r²SCAN run on CGaTi3 in Cmcm, no. 63 finished: absorption cross section per particle volume (C_abs/V) for a small sphere immersed in water, 400 to 700 nm = 14 μm²/μm³, absorption cross section per particle volume (C_abs/V) for a small sphere immersed in water, 700 to 1350 nm = 5.6 μm²/μm³
r²SCAN run on Rh2FeSi in I4/mmm finished: absorption cross section per particle volume (C_abs/V) for a small sphere immersed in water, 400 to 700 nm = 10 μm²/μm³, absorption cross section per particle volume (C_abs/V) for a small sphere immersed in water, 700 to 1350 nm = 5.6 μm²/μm³
r²SCAN run on GaIn4RhY in P4/mmm, no. 123 finished: absorption cross section per particle volume (C_abs/V) for a small sphere immersed in water, 400 to 700 nm = 15 μm²/μm³, absorption cross section per particle volume (C_abs/V) for a small sphere immersed in water, 700 to 1350 nm = 4.6 μm²/μm³
r²SCAN run on Ni2PSn in Pnma, no. 62 finished: absorption cross section per particle volume (C_abs/V) for a small sphere immersed in water, 400 to 700 nm = 16 μm²/μm³, absorption cross section per particle volume (C_abs/V) for a small sphere immersed in water, 700 to 1350 nm = 4.1 μm²/μm³
r²SCAN run on Zr6Pt7Ga16 in Fm-3m finished: absorption cross section per particle volume (C_abs/V) for a small sphere immersed in water, 400 to 700 nm = 11 μm²/μm³, absorption cross section per particle volume (C_abs/V) for a small sphere immersed in water, 700 to 1350 nm = 4.6 μm²/μm³
r2SCAN+rVV10 run on Sr2NiP in R3m finished: absorption cross section per particle volume (C_abs/V) for a small sphere immersed in water, 400 to 700 nm = 36 μm²/μm³, absorption cross section per particle volume (C_abs/V) for a small sphere immersed in water, 700 to 1350 nm = 12 μm²/μm³
r2SCAN+rVV10 run on Br5Hg2K2 in C2/m, no. 12 finished: absorption cross section per particle volume (C_abs/V) for a small sphere immersed in water, 400 to 700 nm = 11 μm²/μm³, absorption cross section per particle volume (C_abs/V) for a small sphere immersed in water, 700 to 1350 nm = 13 μm²/μm³
r²SCAN run on FeSiU in Pnma, no. 62 finished: absorption cross section per particle volume (C_abs/V) for a small sphere immersed in water, 400 to 700 nm = 13 μm²/μm³, absorption cross section per particle volume (C_abs/V) for a small sphere immersed in water, 700 to 1350 nm = 3.9 μm²/μm³
r²SCAN run on Ca3Mg8Zn3 in Immm, no. 71 finished: absorption cross section per particle volume (C_abs/V) for a small sphere immersed in water, 400 to 700 nm = 20 μm²/μm³, absorption cross section per particle volume (C_abs/V) for a small sphere immersed in water, 700 to 1350 nm = 2.4 μm²/μm³
r²SCAN run on Ag4BrF3 in Cmmm finished: absorption cross section per particle volume (C_abs/V) for a small sphere immersed in water, 400 to 700 nm = 4.1 μm²/μm³, absorption cross section per particle volume (C_abs/V) for a small sphere immersed in water, 700 to 1350 nm = 0.27 μm²/μm³
r²SCAN run on SrIr5Zn7 in Imm2 finished: absorption cross section per particle volume (C_abs/V) for a small sphere immersed in water, 400 to 700 nm = 18 μm²/μm³, absorption cross section per particle volume (C_abs/V) for a small sphere immersed in water, 700 to 1350 nm = 5.1 μm²/μm³
r²SCAN run on Al4Y3 in Cmcm, no. 63 finished: absorption cross section per particle volume (C_abs/V) for a small sphere immersed in water, 400 to 700 nm = 18 μm²/μm³, absorption cross section per particle volume (C_abs/V) for a small sphere immersed in water, 700 to 1350 nm = 7.4 μm²/μm³
r²SCAN run on MgPtRuSn in Pmmm, no. 47 finished: absorption cross section per particle volume (C_abs/V) for a small sphere immersed in water, 400 to 700 nm = 14 μm²/μm³, absorption cross section per particle volume (C_abs/V) for a small sphere immersed in water, 700 to 1350 nm = 6.4 μm²/μm³
r²SCAN run on BiCaIn6 in Cmmm, no. 65 finished: absorption cross section per particle volume (C_abs/V) for a small sphere immersed in water, 400 to 700 nm = 8.6 μm²/μm³, absorption cross section per particle volume (C_abs/V) for a small sphere immersed in water, 700 to 1350 nm = 1.7 μm²/μm³
r²SCAN run on GaLi4Mg in P6/mmm, no. 191 finished: absorption cross section per particle volume (C_abs/V) for a small sphere immersed in water, 400 to 700 nm = 33 μm²/μm³, absorption cross section per particle volume (C_abs/V) for a small sphere immersed in water, 700 to 1350 nm = 4.1 μm²/μm³
r²SCAN run on Hf6TaSn in Pm-3 finished: absorption cross section per particle volume (C_abs/V) for a small sphere immersed in water, 400 to 700 nm = 16 μm²/μm³, absorption cross section per particle volume (C_abs/V) for a small sphere immersed in water, 700 to 1350 nm = 4.2 μm²/μm³
r²SCAN run on Hf2MnRu in P4/mmm, no. 123 finished: absorption cross section per particle volume (C_abs/V) for a small sphere immersed in water, 400 to 700 nm = 13 μm²/μm³, absorption cross section per particle volume (C_abs/V) for a small sphere immersed in water, 700 to 1350 nm = 6.6 μm²/μm³
r²SCAN run on AuCa6Sr2 in Fm-3m, no. 225 finished: absorption cross section per particle volume (C_abs/V) for a small sphere immersed in water, 400 to 700 nm = 69 μm²/μm³, absorption cross section per particle volume (C_abs/V) for a small sphere immersed in water, 700 to 1350 nm = 7.5 μm²/μm³
r²SCAN run on In2Pd3Zr in P-3m1, no. 164 finished: absorption cross section per particle volume (C_abs/V) for a small sphere immersed in water, 400 to 700 nm = 17 μm²/μm³, absorption cross section per particle volume (C_abs/V) for a small sphere immersed in water, 700 to 1350 nm = 7.3 μm²/μm³
r²SCAN run on Ba2Ga4Ge3Mg in P-4m2, no. 115 finished: absorption cross section per particle volume (C_abs/V) for a small sphere immersed in water, 400 to 700 nm = 13 μm²/μm³, absorption cross section per particle volume (C_abs/V) for a small sphere immersed in water, 700 to 1350 nm = 4.2 μm²/μm³
r²SCAN run on B2 YZn in Pm-3m finished: absorption cross section per particle volume (C_abs/V) for a small sphere immersed in water, 400 to 700 nm = 16 μm²/μm³, absorption cross section per particle volume (C_abs/V) for a small sphere immersed in water, 700 to 1350 nm = 6.6 μm²/μm³
r²SCAN run on Ca3Pd2Cu7 in R-3m finished: absorption cross section per particle volume (C_abs/V) for a small sphere immersed in water, 400 to 700 nm = 26 μm²/μm³, absorption cross section per particle volume (C_abs/V) for a small sphere immersed in water, 700 to 1350 nm = 5.1 μm²/μm³
r²SCAN run on Pr2Zn17 in R-3m, no. 166 finished: absorption cross section per particle volume (C_abs/V) for a small sphere immersed in water, 400 to 700 nm = 8.7 μm²/μm³, absorption cross section per particle volume (C_abs/V) for a small sphere immersed in water, 700 to 1350 nm = 4.2 μm²/μm³
r²SCAN run on Y2Ru2CP2 in C2/m finished: absorption cross section per particle volume (C_abs/V) for a small sphere immersed in water, 400 to 700 nm = 15 μm²/μm³, absorption cross section per particle volume (C_abs/V) for a small sphere immersed in water, 700 to 1350 nm = 5.4 μm²/μm³